Calculated properties

compound  space group  method  result  measured
monoclinic CdHF13As2  #14  r2SCAN shifted to the HSE06 gap  refractive index n for 589 nm light polarised at 39° to the c axis 1.42; RI at 589 nm (along b) 1.42; refractive index n at 25° from [100] (λ = 589 nm) 1.44  -
Ba2SrV2O8  R3m  r2SCAN shifted to the HSE06 gap  index of refraction at 589 nm for light polarized perpendicular to the c-axis 1.99; refractive index n in the crystallographic c direction at λ = 589 nm 2.02  -
tetragonal BeCdSe2  #122  r2SCAN shifted to the HSE06 gap  index of refraction at 589 nm for light polarized perpendicular to the c-axis 2.63; refractive index n in the crystallographic c direction at λ = 589 nm 2.53  -
orthorhombic AlNaRb2P2  #72  r2SCAN+rVV10 shifted to the HSE06 gap  refractive index along the a axis at 589 nm 2.61; RI at 589 nm (along b) 2.60; refractive index n in the crystallographic c direction at λ = 589 nm 2.70  -
tetragonal VNb2O6  #136  r2SCAN+U shifted to the HSE06 gap  index of refraction at 589 nm for light polarized perpendicular to the c-axis 1.91; refractive index n in the crystallographic c direction at λ = 589 nm 2.50  -
orthorhombic YDyS2Br2  #25  r2SCAN+rVV10 shifted to the HSE06 gap  refractive index along the a axis at 589 nm 2.21; RI at 589 nm (along b) 2.26; refractive index n in the crystallographic c direction at λ = 589 nm 2.11  -
hexagonal Be3ZnCsF9  #188  r2SCAN shifted to the HSE06 gap  index of refraction at 589 nm for light polarized perpendicular to the c-axis 1.39; refractive index n in the crystallographic c direction at λ = 589 nm 1.38  -
orthorhombic UFrSbO6  #74  r2SCAN shifted to the HSE06 gap  refractive index along the a axis at 589 nm 2.01; RI at 589 nm (along b) 2.03; refractive index n in the crystallographic c direction at λ = 589 nm 2.01  -
trigonal GaInCu2O4  #164  r2SCAN shifted to the HSE06 gap  index of refraction at 589 nm for light polarized perpendicular to the c-axis 2.25; refractive index n in the crystallographic c direction at λ = 589 nm 2.03  -
triclinic Cu5O12As2  #2  r2SCAN shifted to the HSE06 gap  refractive index n at 36° from [100] (λ = 589 nm) 3.00; n (λ = 589 nm, E at 63° to b) 3.51; n (λ = 589 nm, E at 27° to b) 4.25  -
triclinic C5H3Ag2N2O5V  #2  r2SCAN+rVV10 shifted to the HSE06 gap  refractive index n at 19° from [100] (λ = 589 nm) 1.90; refractive index n for 589 nm light polarised at 13° to the c axis 2.17; n (λ = 589 nm, E at 17° to b) 2.27  -
monoclinic SnSe5  #12  r2SCAN+rVV10 shifted to the HSE06 gap  refractive index at 589 nm normal to the ab plane 5.52; refractive index along the a axis at 589 nm 5.28; RI at 589 nm (along b) 6.26  -
monoclinic C2H3O7PU  #14  r2SCAN+rVV10 shifted to the HSE06 gap  n(589 nm) nearly ⊥ bc 1.70; RI at 589 nm (along b) 1.71; refractive index n for 589 nm light polarised at 5° to the c axis 1.80  -
Rb3OCl  Pnma  r2SCAN+rVV10 shifted to the HSE06 gap  refractive index along the a axis at 589 nm 1.75; RI at 589 nm (along b) 1.73; refractive index n in the crystallographic c direction at λ = 589 nm 1.77  -
orthorhombic AlCuFrF6  #74  r2SCAN shifted to the HSE06 gap  refractive index along the a axis at 589 nm 1.51; RI at 589 nm (along b) 1.46; refractive index n in the crystallographic c direction at λ = 589 nm 1.47  -
monoclinic Na2OHCl  #11  r2SCAN shifted to the HSE06 gap  RI at 589 nm (along b) 1.54; refractive index n for 589 nm light polarised at 4° to the c axis 1.54; n(589 nm) nearly ⊥ bc 1.56  -
orthorhombic BiAg5Te4  #59  r2SCAN+rVV10 shifted to the HSE06 gap  refractive index along the a axis at 589 nm 5.11; RI at 589 nm (along b) 4.96; refractive index n in the crystallographic c direction at λ = 589 nm 4.45  -
monoclinic C7H9FO2  #15  r2SCAN+rVV10 shifted to the HSE06 gap  refractive index n for 589 nm light polarised at 29° to the c axis 1.52; RI at 589 nm (along b) 1.73; refractive index n at 29° from [100] (λ = 589 nm) 2.20  -
monoclinic tellurium disulfide  #5  r2SCAN+rVV10 shifted to the HSE06 gap  refractive index n at 5° from [100] (λ = 589 nm) 2.99; RI at 589 nm (along b) 3.53; refractive index at 589 nm approximately along c* 3.98  -
monoclinic NpSr2O5  #15  r2SCAN shifted to the HSE06 gap  refractive index n for 589 nm light polarised at 4° to the c axis 1.89; RI at 589 nm (along b) 1.96; n(589 nm) nearly ⊥ bc 2.00  -
monoclinic RuEuBa2O6  #12  r2SCAN shifted to the HSE06 gap  RI at 589 nm (along b) 2.52; refractive index n for 589 nm light polarised at 6° to the c axis 2.54; n(589 nm) nearly ⊥ bc 2.66  -
orthorhombic La6BO6N3  #63  r2SCAN shifted to the HSE06 gap  refractive index along the a axis at 589 nm 2.26; RI at 589 nm (along b) 2.31; refractive index n in the crystallographic c direction at λ = 589 nm 2.29  -
tetragonal lead selenide  #139  r2SCAN+rVV10 shifted to the HSE06 gap  index of refraction at 589 nm for light polarized perpendicular to the c-axis 5.25; refractive index n in the crystallographic c direction at λ = 589 nm 3.66  PbSe (Fm-3m): refractive index 4.7 (at 10600 nm, 298 K), refractive index 4.59 (at 3000 nm, 298 K, reflection coefficient)
Th2SbON  I-4m2  r2SCAN shifted to the HSE06 gap  index of refraction at 589 nm for light polarized perpendicular to the c-axis 3.05; refractive index n in the crystallographic c direction at λ = 589 nm 3.82  -
monoclinic Ta2SrS6  #12  r2SCAN+rVV10 shifted to the HSE06 gap  refractive index at 589 nm approximately along c* 2.95; refractive index n at 9° from [100] (λ = 589 nm) 3.35; RI at 589 nm (along b) 3.38  -
Li2CeYF8  I-4  r2SCAN+U shifted to the HSE06 gap  index of refraction at 589 nm for light polarized perpendicular to the c-axis 1.47; refractive index n in the crystallographic c direction at λ = 589 nm 1.49  -
monoclinic C7H5N4Tl  #15  r2SCAN+rVV10 shifted to the HSE06 gap  RI at 589 nm (along b) 1.76; refractive index n for 589 nm light polarised at 30° to the c axis 2.05; refractive index n at 22° from [100] (λ = 589 nm) 2.13  -
monoclinic SmPmLi2Se4  #10  r2SCAN shifted to the HSE06 gap  refractive index n at 589 nm for polarisation normal to (100) 2.61; RI at 589 nm (along b) 2.76; refractive index n in the crystallographic c direction at λ = 589 nm 2.76  -
rhombohedral Rb2NiC2O6  #166  r2SCAN+U shifted to the HSE06 gap  index of refraction at 589 nm for light polarized perpendicular to the c-axis 1.73; refractive index n in the crystallographic c direction at λ = 589 nm 1.55  -
monoclinic SrRuP2O8  #12  r2SCAN shifted to the HSE06 gap  refractive index n in the crystallographic c direction at λ = 589 nm 1.92; RI at 589 nm (along b) 2.00; refractive index n at 589 nm for polarisation normal to (100) 2.03  -
Pr3TaO7  Cmcm  r2SCAN shifted to the HSE06 gap  refractive index along the a axis at 589 nm 2.10; RI at 589 nm (along b) 2.09; refractive index n in the crystallographic c direction at λ = 589 nm 2.08  -
monoclinic SnY2F8  #12  r2SCAN shifted to the HSE06 gap  refractive index n for 589 nm light polarised at 27° to the c axis 1.69; refractive index n at 15° from [100] (λ = 589 nm) 1.71; RI at 589 nm (along b) 1.72  -